compound	system	functional	remark	result
polar orthorhombic (Pca21) ZrO2 with Ga on 6.25% of the cation sites and Ta on 6.25% of the cation sites	fully relaxed, single Zr28Ga2Ta2O64 SQS	HSE06	not checked against measurements	mean optical permittivity 4.68
two-atom system of uncharged Te and Hf in free space	lowest-lying state found, classical elastic scattering, repulsive part of the interaction, vs. relative kinetic energy	scalar-relativistic ωB97M-V	not checked against measurements	momentum-transfer cross section (at 100 eV) 5.75 Å²; momentum-transfer cross section (at 300 eV) 3.66 Å²; momentum-transfer cross section (at 1000 eV) 2.07 Å²; momentum-transfer cross section (at 3000 eV) 1.16 Å²